tetragonal ordered In0.5Al0.5Sb (space group No. 122), (001)-plane biaxial strain: +3%, cell clamped out of plane; PET-MAD-S 1.6+D3(BJ) (machine-learned potential); E_strain: 17.70 meV/atom; average in-plane normal stress (+ tensile, − compressive): 2.829 GPa
LiF, +1% biaxial strain parallel to (001); r2SCAN meta-GGA; E_strain: 0.819 meV/atom; average in-plane normal stress (+ tensile, − compressive): 1.501 GPa
MoW2S6, 2D form, +1.6% in-plane uniaxial strain perpendicular to the shortest lattice vector; PET-MAD-S 1.6 (machine-learned potential); E_strain: 3.087 meV/atom; in-plane uniaxial stress (+ tensile, − compressive): 2.073 N/m
SnGeSiN4 (space group Cm), +0.5% biaxial strain in the (001) plane; PET-OMat-S+D3(BJ) (machine-learned potential); E_strain: 0.890 meV/atom; average in-plane normal stress (+ tensile, − compressive): 2.727 GPa
Tl2Ba2CuO6 (space group I4/mmm), +4.5% uniaxial strain along [110]; PET-MAD-S 1.6 (machine-learned potential); E_strain: 10.39 meV/atom; σ (uniaxial, tension positive): 4.500 GPa
monoclinic Ga3AlIn4N7P (space group No. 6), +1.5% biaxial strain parallel to (001); PET-MAD-S 1.6 (machine-learned potential); E_strain: 4.632 meV/atom; average in-plane normal stress (+ tensile, − compressive): 3.427 GPa
In3Al2P5 (space group I-4m2), -2% biaxial strain in the (001) plane; GFN1-xTB (tight binding); E_strain: 5.023 meV/atom; average in-plane normal stress (+ tensile, − compressive): -1.682 GPa
rhombohedral AuNaC2N2 (space group No. 148), +1% biaxial strain parallel to (0001); r2SCAN+D4; E_strain: 0.184 meV/atom; average in-plane normal stress (+ tensile, − compressive): 0.319 GPa